Simulation summary

When δ1-MoN (sheared by +3.6% between the [11$\bar{2}$0] and [0001] axes) is calculated with r2SCAN meta-GGA, the DOS near E$_F$ (about ±0.2 eV) is 0.545 states/eV per atom, the mean carrier speed at the Fermi energy is 6.168 10⁵ m/s, the E(ε) − E(0) is 4.708 meV per atom and the τ is 4.451 GPa.
We ran optB88-vdW on Se1 Te1 Ti1 [#12] (keeping the HfSeTe lattice) and found that its DOS near E$_F$ (about ±0.2 eV) is 0.397 states/eV per atom.
When AgGaSTe [I212121] is calculated with GGA-PBEsol, the maximum zone-centre vibrational frequency of the computational cell is 313.5 1/cm.
When TiTa2Si2 [P4/mbm] is calculated with WC (remark: doubtful: it includes the strain energy of another functional's geometry), the formation energy from the elements is -0.7 eV/atom.
When Au1 Cu3 In1 Sn1 [#156] is calculated with N12, the calculated electronic band gap is 0.0 eV.
When Ba1 La1 N1 O1 [#160] is calculated with mBJ, the calculated E$_g$ (direct) is 1.954 eV.
We ran GGA-PBEsol on Ga4BSb5 [R3m] and found that its formation energy from the elements is 0.1 eV/atom.
When Ag1 Nb3 O8 [#15] is calculated with r²SCAN+D3(BJ), the directional harmonic mean hole mass ⟨1/m$_h$*⟩⁻¹ is 2.070 m₀.